First-principles data

When a surface W atom (bonded to 10 W, and to Cl of the adsorbate; level with the adsorbate-free surface's top heavy atom; one of 4 alike) beside reacted TiCl4 (split into Cl2Ti (on W) and 2 × Cl (on W)) on bare W(110) (coverage 0.88 per nm²) is calculated with r²SCAN ΔSCF on r²SCAN+rVV10 geometries (remark: its lab check passed, but had no case like this; other products may be lower), the W 4f7/2 BE (vs. EF, one-point calibration to experiment) is 31.20 eV, the W 4f7/2 BE shift from the substrate signal is -0.19 eV, the initial-state contribution to the substrate-referenced tungsten 4f7/2 binding-energy shift is -0.03 eV and the core-hole screening contribution to the W 4f7/2 BE shift relative to the substrate signal is -0.16 eV.